Calculated properties

Q: What does transition-state theory on HSE06-D3(BJ)//r2SCAN+rVV10 give for tricarbonyl(cycloheptatriene)molybdenum adsorbed on a full inhibitor layer of acetic acid (bound by AcOH + OH* → C2H3O2* + H2O; 3.4 per nm²) on amorphous SiO2 with 4.1 OH per nm² (1.45 nm² cell) (remark: not checked against measurements; one patch of a glass that a learned potential made; the slab has a lower form; with estimated vibrations)?
A: The molecular desorption activation energy from the local Arrhenius slope at 250 °C is 0.66 eV, the log10 k_des (k_des in s⁻¹) for desorption of the intact molecule at 150 °C is 10.0, the log10 k_des (k_des in s⁻¹) for desorption of the intact molecule at 250 °C is 11.5 and the log10 k_des (k_des in s⁻¹) for desorption of the intact molecule at 350 °C is 12.6.